Simulation summary

- (110)-oriented cubic GaMgLi2 surface (F-43m): GGA-PBEsol work function 3.86 eV
- GdMnNi2Cu2 (Cmmm), (221) surface: r2SCAN meta-GGA work function 3.74 eV
- monoclinic Co4Al13 (C2/m), (11-1) surface, no spin: r2SCAN meta-GGA work function 4.19 eV
- (213)-oriented tetragonal In2PtMo3Nb6 surface (P4_2/mmc): r2SCAN meta-GGA work function 4.13 eV
- VWSi4N8 (Pmma), (100) surface: r2SCAN meta-GGA work function 5.55 eV
- Ti (R-3m), (01-15) surface: r²SCAN+D4 work function 4.29 eV; vs measured: Ti (P63/mmc): work function 4.33 eV (clean surface in vacuum)
- (11-1)-oriented monoclinic Sc3B3N surface (C2/m): GGA-PBEsol work function 3.12 eV
- (210)-oriented cubic SnAlTa6 surface (Pm-3): GGA-PBEsol work function 4.39 eV
- (10-12)-oriented trigonal Sc4AsSe3 surface (P-3m1): GGA-PBEsol work function 2.81 eV
- (210)-oriented cubic CdSc3N surface (Pm-3m): r2SCAN meta-GGA work function 3.00 eV
- ErHgSn (P63mc), (21-30) surface: r2SCAN meta-GGA work function 4.11 eV
- (01-12)-oriented rhombohedral Mo4Ti3C7 surface (R-3m): r2SCAN meta-GGA work function 4.13 eV
- Mg6GeSb (P4/nmm), (203) surface: r2SCAN meta-GGA work function 3.18 eV
- Sr2TiTaO6 (Fm-3m), (111) surface: r2SCAN meta-GGA work function 2.67 eV
- (013)-oriented orthorhombic AlMgYB6 surface (Pmma): r2SCAN meta-GGA work function 3.87 eV
- (21-30)-oriented hexagonal Pt5Ba surface (P6/mmm): r2SCAN meta-GGA work function 3.81 eV
- RuPtAl2 (P4/mmm), (103) surface: r2SCAN meta-GGA work function 4.61 eV
- (110)-oriented tetragonal SnCo2Zr2Te surface (I-42d), spin polarization neglected: r²SCAN+rVV10 work function 3.94 eV
- (101)-oriented monoclinic CoFeSi2 surface (P2_1): r2SCAN meta-GGA work function 4.99 eV
- (001)-oriented tetragonal AuCo3Fe8 surface (P4/nmm): r2SCAN meta-GGA work function 4.82 eV
- Ni3CdZn2Al12 (I41/amd), (112) surface, no spin: r2SCAN meta-GGA work function 4.21 eV
- (131)-oriented orthorhombic WErB4 surface (Cmmm): r2SCAN meta-GGA work function 4.11 eV
- (10-10)-oriented hexagonal PdMg2 surface (P6_222): r2SCAN meta-GGA work function 3.54 eV
- (10-12)-oriented hexagonal Ti2Zr surface (P6/mmm): r2SCAN meta-GGA work function 3.66 eV
- (01-13)-oriented trigonal Na5K2F surface (P-3m1): r2SCAN meta-GGA work function 2.46 eV
- (111)-oriented tetragonal Ga4Co2Mn surface (P4/mmm): r2SCAN meta-GGA work function 4.32 eV
- (010)-oriented orthorhombic WTaHfGe surface (Cmcm): r2SCAN meta-GGA work function 3.44 eV
- (100)-oriented orthorhombic In5CdCo2 surface (Cccm): r2SCAN meta-GGA work function 3.80 eV
- (100)-oriented tetragonal TcNb3TiHf surface (P4mm): GGA-PBEsol work function 3.88 eV
- (01-12)-oriented rhombohedral WSc2B6 surface (R-3m): r2SCAN meta-GGA work function 3.95 eV
- (210)-oriented full-Heusler AlTiRu2 surface: r2SCAN meta-GGA work function 4.13 eV
- Ni3C (R-3c), (01-12) surface, no spin: r2SCAN meta-GGA work function 4.64 eV